crystal & case & method & remark & vacancy-mediated migration barrier into an adjacent Pd vacancy [eV] \\
\hline
Pt_Pd substitutional defect in amorphous Pd78Cu6Si16 & mean value over the sites sampled & r2SCAN & not checked against measurements; a learned potential made the glass; some hops end in hardly any well; sites were chosen for an easy hop of the host's atom & 0.45 \\
Ru on Pd's site in amorphous Pd80Si20 & mean over sites & r2SCAN & not checked against measurements; a learned potential made the glass; the electronic state varies in some hops; other atoms move most in some hops; some hops don't start from their lowest state; only 2 sites gave a value; sites were chosen for an easy hop of the host's atom & 0.29 \\